Formula; Symmetry; Functional; Result
SnGaCuNiLa; No. 129; r2SCAN; "number of electrons in occupied 3d states per Cu atom 9.7; DOS-weighted average of E − E_F over occupied Cu 3d states -3.15 eV; number of electrons in occupied 4s states per Ga atom 1.3; DOS-weighted average of E − E_F over occupied Ga 4s states -6.41 eV; number of electrons in occupied 4p states per Ga atom 2.5; DOS-weighted average of E − E_F over occupied Ga 4p states -2.25 eV"
Ga2ZnNi5; No. 139; r2SCAN; "number of electrons in occupied 4p states per Ga atom 2.6; DOS-weighted average of E − E_F over occupied Ga 4p states -4.64 eV"
C15H18N2O2; No. 1; r2SCAN+rVV10; "number of electrons in occupied 2p states per C atom 2.8; centre of gravity of the occupied C 2p states with respect to the top of the valence band -4.88 eV; number of electrons in occupied 1s states per H atom 0.7; centre of gravity of the occupied H 1s states with respect to the top of the valence band -5.31 eV; number of electrons in occupied 2p states per O atom 4.7; centre of gravity of the occupied O 2p states with respect to the top of the valence band -3.27 eV"
Al3Ir2NiTiZr2; No. 38; r2SCAN; "number of electrons in occupied 5d states per Ir atom 8.0; DOS-weighted average of E − E_F over occupied Ir 5d states -3.33 eV; number of electrons in occupied 3p states per Al atom 2.4; DOS-weighted average of E − E_F over occupied Al 3p states -3.16 eV"
C5H9NO4; No. 72; r2SCAN+rVV10; "number of electrons in occupied 2p states per C atom 2.5; centre of gravity of the occupied C 2p states with respect to the top of the valence band -4.32 eV; number of electrons in occupied 1s states per H atom 0.5; centre of gravity of the occupied H 1s states with respect to the top of the valence band -5.79 eV; number of electrons in occupied 2p states per O atom 4.7; centre of gravity of the occupied O 2p states with respect to the top of the valence band -2.77 eV"
ZrHf2Sc; No. 44; r2SCAN; "number of electrons in occupied 3d states per Sc atom 1.8; DOS-weighted average of E − E_F over occupied Sc 3d states -1.18 eV; number of electrons in occupied 5d states per Hf atom 3.1; DOS-weighted average of E − E_F over occupied Hf 5d states -1.41 eV; number of electrons in occupied 4d states per Zr atom 3.2; DOS-weighted average of E − E_F over occupied Zr 4d states -1.38 eV"
MnAg3I2F6; No. 12; r2SCAN+U; "number of electrons in occupied 2p states per F atom 5.6; DOS-weighted average of E − E_F over occupied F 2p states -3.92 eV"
TiCrCa2O6; No. 14; r2SCAN+U; "number of electrons in occupied 3d states per Cr atom 3.9; centre of gravity of the occupied Cr 3d states with respect to the top of the valence band -3.34 eV; number of electrons in occupied 3d states per Ti atom 2.0; centre of gravity of the occupied Ti 3d states with respect to the top of the valence band -3.81 eV; number of electrons in occupied 2p states per O atom 5.1; centre of gravity of the occupied O 2p states with respect to the top of the valence band -2.88 eV"
Ir4VY2Si3; No. 115; r2SCAN; "number of electrons in occupied 3p states per Si atom 2.9; DOS-weighted average of E − E_F over occupied Si 3p states -4.27 eV"
ZnPd2Zr3; No. 123; r2SCAN; "number of electrons in occupied 4d states per Zr atom 3.1; DOS-weighted average of E − E_F over occupied Zr 4d states -2.19 eV; number of electrons in occupied 4d states per Pd atom 9.2; DOS-weighted average of E − E_F over occupied Pd 4d states -3.88 eV; number of electrons in occupied 3d states per Zn atom 9.9; DOS-weighted average of E − E_F over occupied Zn 3d states -7.45 eV"
Cu4Ir2La3; No. 12; r2SCAN; "number of electrons in occupied 3d states per Cu atom 9.7; DOS-weighted average of E − E_F over occupied Cu 3d states -3.10 eV"
Ba3Ag2In4; C2/m; r2SCAN; "number of electrons in occupied 5p states per Ba atom 6.0; DOS-weighted average of E − E_F over occupied Ba 5p states -13.76 eV; number of electrons in occupied 4d states per Ag atom 9.9; DOS-weighted average of E − E_F over occupied Ag 4d states -4.63 eV; number of electrons in occupied 5s states per In atom 1.4; DOS-weighted average of E − E_F over occupied In 5s states -5.12 eV"
AuAsO4; No. 9; r2SCAN+rVV10; "number of electrons in occupied 5d states per Au atom 8.8; centre of gravity of the occupied Au 5d states with respect to the top of the valence band -3.09 eV; number of electrons in occupied 4s states per As atom 0.6; centre of gravity of the occupied As 4s states with respect to the top of the valence band -8.80 eV; number of electrons in occupied 4p states per As atom 1.2; centre of gravity of the occupied As 4p states with respect to the top of the valence band -4.92 eV"
Ba2PdAl4Si3; P-4m2; r2SCAN; "number of electrons in occupied 5p states per Ba atom 5.9; DOS-weighted average of E − E_F over occupied Ba 5p states -13.67 eV; number of electrons in occupied 4d states per Pd atom 9.4; DOS-weighted average of E − E_F over occupied Pd 4d states -3.40 eV; number of electrons in occupied 3p states per Al atom 2.2; DOS-weighted average of E − E_F over occupied Al 3p states -3.98 eV"
VMnK2Cl6; No. 14; r2SCAN+U; "number of electrons in occupied 3p states per K atom 6.0; centre of gravity of the occupied K 3p states with respect to the top of the valence band -13.13 eV; number of electrons in occupied 3d states per Mn atom 5.2; centre of gravity of the occupied Mn 3d states with respect to the top of the valence band -4.14 eV; number of electrons in occupied 3d states per V atom 3.6; centre of gravity of the occupied V 3d states with respect to the top of the valence band -0.88 eV"
Cu5Au5In2; C2/m; r2SCAN; "number of electrons in occupied 3d states per Cu atom 9.8; DOS-weighted average of E − E_F over occupied Cu 3d states -2.67 eV; number of electrons in occupied 5d states per Au atom 9.7; DOS-weighted average of E − E_F over occupied Au 5d states -5.02 eV; number of electrons in occupied 5s states per In atom 1.3; DOS-weighted average of E − E_F over occupied In 5s states -6.28 eV"